DFT results

According to r2SCAN ΔSCF on r2SCAN+rVV10 geometries, an O atom (bonded to Ru, and to Hf of the surface; one of 2 alike) of intact adsorbed RuO4 on hydroxylated m-HfO2(-111) with terminal and bridging OH coverages of 2.3 and 2.3 nm⁻² (adsorbed at a surface density of 0.76 × 10¹⁴ per cm²) (remark: not checked against measurements) has an initial-state contribution to the O 1s core-level shift relative to O bonded to Ru in gas-phase RuO4 of -1.65 eV.
At the r2SCAN ΔSCF on r2SCAN+rVV10 geometries level, an O atom (bonded to H and O; donating an H bond to O) of intact adsorbed H2O2 on dried amorphous SiO2 surface with strained, exposed Si and a free OH density of 1.4 nm⁻² (adsorbed at a surface density of 0.69 × 10¹⁴ per cm²) (remark: not checked against measurements; one small patch, and a learned potential made the glass; the surface is metastable, as it has a lower form) shows an initial-state part of the O 1s shift (relative to O bonded to H and O in gaseous H2O2) of 1.08 eV.